Simulation summary

Task: estimate the HSE06 result for La2ScAg in P4mm.
Answer: theoretical band gap 0.0 eV